formula; functional; remark; result
La₀.₄₆Hf₀.₃₆Si₀.₁₈O₁.₇₇ glass; r2SCAN+rVV10; a learned potential made the glass; "harmonic heat capacity (500 K) 0.382 J/(g K); harmonic heat capacity (600 K) 0.394 J/(g K)"
P₁₂Se₈₈ glass; r2SCAN+rVV10; a learned potential made the glass; "harmonic heat capacity (500 K) 0.333 J/(g K); harmonic heat capacity (600 K) 0.335 J/(g K)"
Hf₀.₅₇Nb₀.₂₃Ti₀.₂O₂.₁₁₅ glass; r2SCAN+rVV10; a learned potential made the glass; "harmonic heat capacity (100 K) 0.140 J/(g K); harmonic heat capacity (150 K) 0.213 J/(g K); harmonic heat capacity (200 K) 0.271 J/(g K); harmonic heat capacity (250 K) 0.315 J/(g K); harmonic heat capacity (300 K) 0.347 J/(g K); harmonic heat capacity (400 K) 0.389 J/(g K)"
B₀.₆C₀.₄ glass (1.830 g/cm3); r2SCAN+rVV10; a learned potential made the glass; "harmonic heat capacity (500 K) 1.58 J/(g K); harmonic heat capacity (600 K) 1.73 J/(g K)"
Zn₀.₆₂In₀.₁₇Ge₀.₁₅Ga₀.₀₆O₁.₂₆₅ glass; r2SCAN+rVV10; a learned potential made the glass; "harmonic heat capacity (100 K) 0.217 J/(g K); harmonic heat capacity (150 K) 0.308 J/(g K); harmonic heat capacity (200 K) 0.376 J/(g K); harmonic heat capacity (250 K) 0.427 J/(g K); harmonic heat capacity (300 K) 0.463 J/(g K); harmonic heat capacity (400 K) 0.510 J/(g K)"
Ge₃₃Se₅₃Te₁₄ glass; r2SCAN+rVV10; a learned potential made the glass; "harmonic heat capacity (100 K) 0.206 J/(g K); harmonic heat capacity (150 K) 0.246 J/(g K); harmonic heat capacity (200 K) 0.265 J/(g K); harmonic heat capacity (250 K) 0.276 J/(g K); harmonic heat capacity (300 K) 0.282 J/(g K); harmonic heat capacity (400 K) 0.289 J/(g K)"
Si₀.₆₅Sr₀.₂B₀.₁₅OxNy glass (N/(N+O) = 0.47); r2SCAN+rVV10; a learned potential made the glass; "harmonic heat capacity (500 K) 0.807 J/(g K); harmonic heat capacity (600 K) 0.859 J/(g K)"
Hf₀.₅La₀.₃₄Al₀.₁₆OxNy glass (N/(N+O) = 0.21); r2SCAN+rVV10; a learned potential made the glass; "harmonic heat capacity (500 K) 0.350 J/(g K); harmonic heat capacity (600 K) 0.361 J/(g K)"
In₀.₇₂Sn₀.₂₈O₁.₆₄ glass; r2SCAN+rVV10; a learned potential made the glass; "harmonic heat capacity (100 K) 0.160 J/(g K); harmonic heat capacity (150 K) 0.235 J/(g K); harmonic heat capacity (200 K) 0.291 J/(g K); harmonic heat capacity (250 K) 0.333 J/(g K); harmonic heat capacity (300 K) 0.363 J/(g K); harmonic heat capacity (400 K) 0.399 J/(g K)"
Si₀.₄₉Al₀.₂₆Ba₀.₂₅O₁.₆₂ glass; r2SCAN+rVV10; a learned potential made the glass; "harmonic heat capacity (500 K) 0.665 J/(g K); harmonic heat capacity (600 K) 0.701 J/(g K)"
Al₀.₆₁Hf₀.₁₈Si₀.₁₄Zr₀.₀₇O₁.₆₉₅ glass; r2SCAN+rVV10; a learned potential made the glass; "harmonic heat capacity (100 K) 0.167 J/(g K); harmonic heat capacity (150 K) 0.280 J/(g K); harmonic heat capacity (200 K) 0.377 J/(g K); harmonic heat capacity (250 K) 0.456 J/(g K); harmonic heat capacity (300 K) 0.518 J/(g K); harmonic heat capacity (400 K) 0.604 J/(g K)"
Ge₄₈S₄₇Se₅ glass; r2SCAN+rVV10; a learned potential made the glass; "harmonic heat capacity (500 K) 0.448 J/(g K); harmonic heat capacity (600 K) 0.452 J/(g K)"
Ga₁₇Se₅₅Te₂₈ glass; r2SCAN+rVV10; a learned potential made the glass; "harmonic heat capacity (100 K) 0.203 J/(g K); harmonic heat capacity (150 K) 0.235 J/(g K); harmonic heat capacity (200 K) 0.250 J/(g K); harmonic heat capacity (250 K) 0.258 J/(g K); harmonic heat capacity (300 K) 0.263 J/(g K); harmonic heat capacity (400 K) 0.268 J/(g K)"
Ge₄₉In₁₉Te₃₂ glass; r2SCAN+rVV10; a learned potential made the glass; "harmonic heat capacity (500 K) 0.250 J/(g K); harmonic heat capacity (600 K) 0.251 J/(g K)"
In₀.₄₂Sn₀.₂₇Ge₀.₁₈Si₀.₁₃O₁.₇₉ glass; r2SCAN+rVV10; a learned potential made the glass; "harmonic heat capacity (100 K) 0.174 J/(g K); harmonic heat capacity (150 K) 0.256 J/(g K); harmonic heat capacity (200 K) 0.320 J/(g K); harmonic heat capacity (250 K) 0.369 J/(g K); harmonic heat capacity (300 K) 0.406 J/(g K); harmonic heat capacity (400 K) 0.456 J/(g K)"
As₃₈Sb₂₃Te₃₉ glass; r2SCAN+rVV10; a learned potential made the glass; "harmonic heat capacity (100 K) 0.183 J/(g K); harmonic heat capacity (150 K) 0.208 J/(g K); harmonic heat capacity (200 K) 0.219 J/(g K); harmonic heat capacity (250 K) 0.224 J/(g K); harmonic heat capacity (300 K) 0.227 J/(g K); harmonic heat capacity (400 K) 0.230 J/(g K)"
amorphous Si56W44; r2SCAN meta-GGA; a learned potential made the glass; "harmonic heat capacity (100 K) 0.126 J/(g K); harmonic heat capacity (150 K) 0.172 J/(g K); harmonic heat capacity (200 K) 0.200 J/(g K); harmonic heat capacity (250 K) 0.217 J/(g K); harmonic heat capacity (300 K) 0.228 J/(g K); harmonic heat capacity (400 K) 0.240 J/(g K)"
Ge₃₈Sb₂₃Se₃₉ glass; r2SCAN+rVV10; a learned potential made the glass; "harmonic heat capacity (100 K) 0.206 J/(g K); harmonic heat capacity (150 K) 0.243 J/(g K); harmonic heat capacity (200 K) 0.261 J/(g K); harmonic heat capacity (250 K) 0.270 J/(g K); harmonic heat capacity (300 K) 0.275 J/(g K); harmonic heat capacity (400 K) 0.281 J/(g K)"
amorphous Hf65Zr19Y11Ti5 oxide; r2SCAN+rVV10; a learned potential made the glass; "harmonic heat capacity (500 K) 0.372 J/(g K); harmonic heat capacity (600 K) 0.384 J/(g K)"
Zr₀.₄₄Ge₀.₃₇Hf₀.₁₉O₂ glass; r2SCAN+rVV10; a learned potential made the glass; "harmonic heat capacity (100 K) 0.169 J/(g K); harmonic heat capacity (150 K) 0.256 J/(g K); harmonic heat capacity (200 K) 0.325 J/(g K); harmonic heat capacity (250 K) 0.376 J/(g K); harmonic heat capacity (300 K) 0.415 J/(g K); harmonic heat capacity (400 K) 0.466 J/(g K)"
Ge₄₄Se₆Te₅₀ glass; r2SCAN+rVV10; a learned potential made the glass; "harmonic heat capacity (500 K) 0.245 J/(g K); harmonic heat capacity (600 K) 0.246 J/(g K)"
Al₀.₄₂Y₀.₃₃Hf₀.₂₅O₁.₆₂₅ glass; r2SCAN+rVV10; a learned potential made the glass; "harmonic heat capacity (500 K) 0.515 J/(g K); harmonic heat capacity (600 K) 0.535 J/(g K)"
B₆Co₁₉Fe₆₁Zr₁₄ glass; r2SCAN meta-GGA; a learned potential made the glass; "harmonic heat capacity (500 K) 0.410 J/(g K); harmonic heat capacity (600 K) 0.415 J/(g K)"
amorphous Hf84Nb16 oxide; r2SCAN+rVV10; a learned potential made the glass; "harmonic heat capacity (500 K) 0.346 J/(g K); harmonic heat capacity (600 K) 0.358 J/(g K)"
As₂₇In₁₅S₅₈ glass; r2SCAN+rVV10; a learned potential made the glass; "harmonic heat capacity (100 K) 0.254 J/(g K); harmonic heat capacity (150 K) 0.327 J/(g K); harmonic heat capacity (200 K) 0.368 J/(g K); harmonic heat capacity (250 K) 0.392 J/(g K); harmonic heat capacity (300 K) 0.406 J/(g K); harmonic heat capacity (400 K) 0.422 J/(g K)"
Hf₀.₇₆Ti₀.₁₃La₀.₁₁O₁.₉₄₅ glass; r2SCAN+rVV10; a learned potential made the glass; "harmonic heat capacity (500 K) 0.349 J/(g K); harmonic heat capacity (600 K) 0.361 J/(g K)"
amorphous Zn58Ga24Si18 oxide; r2SCAN+rVV10; a learned potential made the glass; "harmonic heat capacity (100 K) 0.239 J/(g K); harmonic heat capacity (150 K) 0.341 J/(g K); harmonic heat capacity (200 K) 0.420 J/(g K); harmonic heat capacity (250 K) 0.480 J/(g K); harmonic heat capacity (300 K) 0.526 J/(g K); harmonic heat capacity (400 K) 0.588 J/(g K)"
a-Hf–Al–Zr–O (18.1 at.% Hf, 12.8 at.% Al, 4.6 at.% Zr and 64.5 at.% O); r2SCAN+rVV10; a learned potential made the glass; "harmonic heat capacity (100 K) 0.133 J/(g K); harmonic heat capacity (150 K) 0.209 J/(g K); harmonic heat capacity (200 K) 0.272 J/(g K); harmonic heat capacity (250 K) 0.321 J/(g K); harmonic heat capacity (300 K) 0.357 J/(g K); harmonic heat capacity (400 K) 0.406 J/(g K)"
Ga₀.₆₅Zn₀.₃₅O₁.₃₂₅ glass; r2SCAN+rVV10; a learned potential made the glass; "harmonic heat capacity (500 K) 0.579 J/(g K); harmonic heat capacity (600 K) 0.598 J/(g K)"
a-Ta–Al–Ti–O (20.4 at.% Ta, 8.5 at.% Al, 2.5 at.% Ti and 68.7 at.% O); r2SCAN+rVV10; a learned potential made the glass; "harmonic heat capacity (500 K) 0.420 J/(g K); harmonic heat capacity (600 K) 0.438 J/(g K)"
Ge₃₉Se₂₈Te₃₃ glass; r2SCAN+rVV10; a learned potential made the glass; "harmonic heat capacity (500 K) 0.265 J/(g K); harmonic heat capacity (600 K) 0.267 J/(g K)"
W₀.₆Ir₀.₄ glass; r2SCAN meta-GGA; a learned potential made the glass; "harmonic heat capacity (100 K) 0.0974 J/(g K); harmonic heat capacity (150 K) 0.115 J/(g K); harmonic heat capacity (200 K) 0.122 J/(g K); harmonic heat capacity (250 K) 0.126 J/(g K); harmonic heat capacity (300 K) 0.128 J/(g K); harmonic heat capacity (400 K) 0.130 J/(g K)"